Computed values

a mean-field microkinetic model on rev-vdW-DF2 (worse than guessing on published processes) gives plasma-free ALD of Rh metal on Rh(100) by successive pulses of Rh(CH2CHCH2)(CO)2, O2 and H2 (doses: 10 Pa for 2 s then 100 Pa for 10 s then 100 Pa for 10 s, with 5 s purges) (remark: this model missed its lab check; the model has no sink for the precursor's carbon, so any that stays limits growth; no sign that the precursor is stable; saturation is unsure, as dense layers rebuild the surface; the precursor may go on decomposing, so the real window may end far lower; the film may be impure) an atomic layer deposition window, upper temperature (scanned 50–400 °C) of 400 °C.